Simulation summary

With r2SCAN+rVV10, we obtain for TbN<sub>3</sub>O<sub>9</sub> [P2<sub>1</sub>/c, no. 14] a Pugh's ratio B/G of 1.84, a longitudinal sound velocity v<sub>L</sub> of 3.67 km s⁻¹, a transverse speed of sound of 2.06 km s⁻¹, a Debye-averaged speed of sound of 2.29 km s⁻¹, a Θ<sub>D</sub> of 296 K and a minimum lattice thermal conductivity of 0.82 W/(m K).
With r2SCAN, we obtain for CsAuI<sub>4</sub>O<sub>12</sub> [C2, no. 5] a Pugh's ratio B/G of 1.50, a longitudinal sound velocity v<sub>L</sub> of 2.56 km s⁻¹, a transverse speed of sound of 1.52 km s⁻¹, a Debye-averaged speed of sound of 1.68 km s⁻¹, a Θ<sub>D</sub> of 193 K and a minimum lattice thermal conductivity of 0.46 W/(m K).
Calculations on Al<sub>4</sub>Zn<sub>3</sub>MgSr<sub>2</sub> [P-4m2, no. 115] with r2SCAN (remark: metallic, and in good metals electrons carry most of the heat) yield a Pugh's ratio B/G of 1.59, a longitudinal sound velocity v<sub>L</sub> of 5.07 km s⁻¹, a transverse speed of sound of 2.96 km s⁻¹, a Debye-averaged speed of sound of 3.29 km s⁻¹, a Θ<sub>D</sub> of 351 K and a minimum lattice thermal conductivity of 0.79 W/(m K).
With r2SCAN, we obtain for In<sub>8</sub>MgSr<sub>2</sub> [P4/mmm, no. 123] (remark: metallic, and in good metals electrons carry most of the heat) a Pugh's ratio B/G of 1.92, a longitudinal sound velocity v<sub>L</sub> of 3.22 km s⁻¹, a transverse speed of sound of 1.79 km s⁻¹, a Debye-averaged speed of sound of 1.99 km s⁻¹, a Θ<sub>D</sub> of 196 K and a minimum lattice thermal conductivity of 0.41 W/(m K).
Calculations on ZnGeSe2 [P3m1] with r2SCAN+rVV10 yield a Pugh's ratio B/G of 1.96, a longitudinal sound velocity v<sub>L</sub> of 4.06 km s⁻¹, a transverse speed of sound of 2.24 km s⁻¹, a Debye-averaged speed of sound of 2.49 km s⁻¹, a Θ<sub>D</sub> of 260 K and a minimum lattice thermal conductivity of 0.58 W/(m K).
With r2SCAN, we obtain for Ni<sub>4</sub>Ca<sub>2</sub>Ge<sub>3</sub>Sb [P-4m2, no. 115] (remark: metallic, and in good metals electrons carry most of the heat) a Pugh's ratio B/G of 2.60, a longitudinal sound velocity v<sub>L</sub> of 4.92 km s⁻¹, a transverse speed of sound of 2.48 km s⁻¹, a Debye-averaged speed of sound of 2.78 km s⁻¹, a Θ<sub>D</sub> of 322 K and a minimum lattice thermal conductivity of 0.83 W/(m K).
Calculations on CaTeO3 [P21] with r2SCAN yield a Pugh's ratio B/G of 1.46, a longitudinal sound velocity v<sub>L</sub> of 3.68 km s⁻¹, a transverse speed of sound of 2.20 km s⁻¹, a Debye-averaged speed of sound of 2.43 km s⁻¹, a Θ<sub>D</sub> of 281 K and a minimum lattice thermal conductivity of 0.67 W/(m K).
Calculations on Y<sub>2</sub>CBr<sub>2</sub> [R-3m, no. 166] with r2SCAN+rVV10 yield a Pugh's ratio B/G of 1.65, a longitudinal sound velocity v<sub>L</sub> of 3.86 km s⁻¹, a transverse speed of sound of 2.24 km s⁻¹, a Debye-averaged speed of sound of 2.48 km s⁻¹, a Θ<sub>D</sub> of 257 K and a minimum lattice thermal conductivity of 0.56 W/(m K).